Formula & Space group & Case & Functional & Remark & Result \\
\hline
CaIr4Si2 & P42/mnm & (001) surface, 7.6 Å film & GGA-PBEsol & - & work function φ 4.69 eV \\
(10$\bar{1}$1)-oriented La$_2$AuAl$_6$Ge$_4$ surface & R$\bar{3}$m, No. 166 & 7.3 Å slab & r²SCAN & - & nearest-neighbor distance averaged over all atoms 2.579 Å; vertical distance between the film's topmost and bottommost nuclei 6.476 Å; separation of the closest pair of atoms 2.434 Å \\
(11$\bar{2}$0)-oriented Ba$_2$PtNi surface & R3m, No. 160 & 8.6 Å slab & GGA-PBEsol & - & work function φ 2.57 eV \\
K$_3$BP$_2$ & C2/c, No. 15 & neutral B vacancy, 24-atom supercell & r²SCAN & - & M$_{tot}$ per cell 1 Bohr magnetons; largest single-site spin moment (m$_{max}$) 0.188 Bohr magnetons \\
ZrMo$_2$VS$_8$ & Pmm2, No. 25 & As-on-S substitution (next to 2 Mo and 1 V), 1 of 16 replaced & rVV10 & - & average DOS within approximately ±0.4 eV of the Fermi level 0.641 states/eV per atom \\
Sc$_6$P$_2$Te$_3$S & P$\bar{1}$, No. 2 & As-on-P substitution, 1 of 6 replaced & HSE & - & substitutional energy 0.34 eV \\
LaAuAsH & P3m1, No. 156 & - & GGA-PBEsol & doubtful: the gap is so narrow that the bands may be inverted & CBM effective mass 0.65 m_0 \\
MgAgInSeS$_2$ & Cm, No. 8 & - & r²SCAN & - & shear modulus (VRH average) 15.72 GPa; VRH Young's modulus 43.10 GPa; mixing energy relative to MgAgInSe$_3$ and MgAgInS$_3$ in the Cm structure 11.4 meV/atom; Poisson's ratio (Hill) 0.370; polycrystalline longitudinal sound velocity 4.212 km s⁻¹; transverse wave speed c$_T$ in a polycrystalline solid 1.910 km s⁻¹ \\
(110)-oriented BeCdSe$_2$ surface & I$\bar{4}$2d, No. 122 & 8.0 Å slab & SCAN & - & EA 3.56 eV \\
(11$\bar{2}$0)-oriented LaAuO surface & R$\bar{3}$m, No. 166 & 8.1 Å slab & GGA-PBEsol & - & ionization potential (IP) 3.71 eV \\
L12 VPd$_3$ & - & Mo-on-vanadium substitution, dopant: Mo, 25% & mBEEF & - & M$_{tot}$ per cell 6.082 Bohr magnetons; largest single-site spin moment (m$_{max}$) 1.994 Bohr magnetons \\
PdTeI$_2$ & P2$_1$/m, No. 11 & freestanding sheet, number of layers: 2 & rev-vdW-DF2 & doubtful: the gap is so narrow that the bands may be crossed or inverted & computed smallest direct gap 0.497 eV \\
(101)-oriented Hf$_5$SnSb$_2$ surface & I4/mcm, No. 140 & 12.5 Å slab & r2SCAN+SOC & - & average DOS within approximately ±0.2 eV of the Fermi level 0.719 states/eV per atom \\
(100)-oriented K$_2$PtH$_4$ surface & P4$_2$/mnm, No. 136 & 11.1 Å slab & TM & - & EA 1.72 eV \\
BaMg$_4$GeSi$_2$ & P4/mmm, No. 123 & - & HSE & - & average DOS within approximately ±0.4 eV of the Fermi level 0.120 states/eV per atom \\
calcium nickel nitride (CaNiN) & P4$_2$/mmc, No. 131 & Pd-on-Ni substitution, dopant: Pd, 25% & PBEsol+DMFT & - & largest lasting magnetic moment of any d shell in the paramagnetic regime 0.377 Bohr magnetons; maximum instantaneous local moment of a d shell 1.087 Bohr magnetons \\
Fe$_{10}$GaAl$_5$ & C2, No. 5 & - & GGA-PBEsol & - & unit-cell parameter a 10.22 Å; b 9.123 Å; c lattice constant 4.609 Å \\
michenerite (PdBiTe) & - & neutral H interstitial defect, relative to the pure elements, supercell of 24 atoms & PET-OMAD-S (machine-learned potential) & - & formation energy E$_f$ 0.44 eV \\
ScSb$_3$Se$_4$Te$_2$ & Cm, No. 8 & freestanding sheet, 1-layer & r2SCAN+D3(BJ) & - & nearest-neighbor distance averaged over all atoms 2.784 Å; thickness between the outermost atoms 6.876 Å; unit-cell parameter a 4.041 Å; b 7.098 Å \\
ScZr$_9$In$_2$ & P4/mmm, No. 123 & Mg-on-In substitution, 1 of 8 replaced & GGA-PBEsol & - & substitutional energy 1.17 eV \\
Y2Sb & - & (001) film, about 8 Å thick, with Lu for the outermost Y & HSE12s & - & average DOS within approximately ±0.2 eV of the Fermi level 0.701 states/eV per atom \\
cobalt dioxide (CoO$_2$) & - & freestanding sheet & BEEF-vdW & - & average DOS within approximately ±0.4 eV of the Fermi level 0.754 states/eV per atom; spin polarization near E$_F$ -67.32 %; largest single-site spin moment (m$_{max}$) 0.746 Bohr magnetons \\
CsMg4PAs2 & P4/mmm & Sn substituting for P, 1 in 4 & Hartree-Fock & - & M$_{tot}$ per cell 1 Bohr magnetons; largest single-site spin moment (m$_{max}$) 0.403 Bohr magnetons \\
TiSn3SAsSe6 & Pm & middle pair & BEEF-vdW & doubtful: it includes the strain energy of another functional's geometry & pair interaction energy E$_{int}$ (negative values indicate attraction) -0.864 eV \\